A surface Hf atom (bonded to 6 O, and to O of the adsorbate; 1.3 Å below the adsorbate-free surface's top heavy atom; one of 2 alike) beside reacted acetylacetone (enol) (split into C5H7O2 (on Hf) and H (on O)) on pristine monoclinic HfO$_2$(-111) (at a coverage of 0.76/nm²) was studied in PBEsol ΔSCF on r2SCAN+rVV10 geometries (remark: its lab check passed, but had no case like this; other products may be lower; less sure for a transition metal in a compound), where its Hf 4f7/2 CLS relative to the substrate component equals 0.08 eV.